Computed values

r2SCAN+rVV10 predicts that perovskite BaTiO3 with 1 Sn for Ti in 8 formula units (stress-free, space group R3m, pseudocubic axes a ≤ b ≤ c) (remark: this method missed its lab check; the cell is polar, so this may be a frozen ferroelectric's response) has a soft-mode wavenumber along a of 233 cm⁻¹, a frequency of the b-polarised soft phonon of 233 cm⁻¹, a soft-mode frequency (E ∥ c) of 233 cm⁻¹, a fraction of the a-axis ionic permittivity due to the soft mode of 0.53, a relative weight of the soft mode in the phonon part of the permittivity (E ∥ b) of 0.53 and a soft-mode fraction of the ionic dielectric constant along c of 0.53.

LDA predicts that a (111) superlattice composed of the perovskites SrTiO₃ and BaTiO₃ (3/1 cation-plane stacking, zero stress, P1 symmetry, pseudocubic a ≤ b ≤ c) (remark: the same calculation in r2SCAN+rVV10 missed its lab check; the cell is polar, so this may be a frozen ferroelectric's response; omits the quantum motion that keeps real SrTiO3 non-polar) has a soft-mode wavenumber along a of 39 cm⁻¹, a frequency of the b-polarised soft phonon of 39 cm⁻¹, a soft-mode frequency (E ∥ c) of 60 cm⁻¹, a fraction of the a-axis ionic permittivity due to the soft mode of 0.44, a relative weight of the soft mode in the phonon part of the permittivity (E ∥ b) of 0.33 and a soft-mode fraction of the ionic dielectric constant along c of 0.27.